{"compound": "Gd2O3(110)/GdAlO3(001)", "method": "r2SCAN+rVV10 with HSE06 band edges", "remark": "4f levels left out", "valence band offset (film relative to the substrate) [eV]": 0.182, "conduction band offset (film relative to the substrate) [eV]": -1.26}